DFT results

Al1 B2 In1 N4 (space group Pmm2) by PBEsol+D3 → harmonic mean of the directional hole effective masses 1.068 m_0
Ca1 La1 Mg2 (space group Fm3̄m) by LDA (VWN) → mean density of states in a window of roughly ±0.2 eV centred on E_F 1.032 states/eV per atom, average v_F 3.202 10⁵ m/s
Cu1 Ti3 (space group I4/mmm) by PBEsol → ρλ perpendicular to the c-axis 8.014 10⁻¹⁶ Ω m², out-of-plane (c-axis) ρλ product 11.91 10⁻¹⁶ Ω m²
barium aluminum tantalate (Ba₂AlTaO₆) (space group Fm3̄m) by TASK → calculated VBM–CBM gap 4.71 eV
silicon carbide (SiC) (space group P4₂/mnm) by HSE06 → calculated smallest valence-to-conduction band gap at the same k-point 3.893 eV [experimental value: SiC (cubic, F-43m): smallest direct gap 6.0 eV (300 K)]
4H-zinc sulfide, shear strain of +4.5% between the [11̄00] and [112̄0] directions by vdW-DF3-opt1 → energy difference ΔE with respect to the unstrained lattice 4.042 meV/atom, shear stress 1.474 GPa
Au1 B1 Ti1 (space group Cmcm), in the TiCuB lattice by PET-OMAD-S (machine-learned potential) (remark: without LO-TO splitting) → highest optical phonon frequency at Γ 961 1/cm
Ba2 Br2 Mg1 S2 (space group I4/mmm) by GLLB-SC → m_e* 0.77 m_0